{"compound": "CaAg2O2", "space_group": "I41/amd", "method": "MACE-MPA-0 (machine-learned potential)", "enthalpy of formation [eV per atom]": -1.2}
{"compound": "Pb2FeSnO6", "space_group": "P4/mmm", "method": "DFT (LDA)", "remark": "doubtful: it includes the strain energy of another functional's geometry", "enthalpy of formation [eV per atom]": -1.6}
{"compound": "tetragonal NiCo₅Nb₂Ti₂", "space_group": "P4/mmm, No. 123", "method": "DFT (PBEsol)", "remark": "doubtful: it includes the strain energy of another functional's geometry", "enthalpy of formation [eV per atom]": -0.2}
{"compound": "monoclinic MoSnS₄", "space_group": "P2/m, No. 10", "method": "DFT (LDA)", "remark": "doubtful: it includes the strain energy of another functional's geometry", "enthalpy of formation [eV per atom]": -0.6}
{"compound": "rhombohedral AlInAsSb", "space_group": "R3m, No. 160", "method": "DFT (PBEsol)", "enthalpy of formation [eV per atom]": -0.2}
{"compound": "rhombohedral ordered Ge₀.₇₅Si₀.₂₅", "space_group": "R3m, No. 160", "method": "LAK", "remark": "doubtful: it includes the strain energy of another functional's geometry", "enthalpy of formation [eV per atom]": 0.1}
{"compound": "monoclinic Pt₂TaTe₆", "space_group": "C2/m, No. 12", "method": "r2SCAN+rVV10", "remark": "doubtful: it includes the strain energy of another functional's geometry", "enthalpy of formation [eV per atom]": -0.3}
{"compound": "tetragonal NbTiCN", "space_group": "P4/mmm, No. 123", "method": "DFT (PBEsol)", "enthalpy of formation [eV per atom]": -1.2}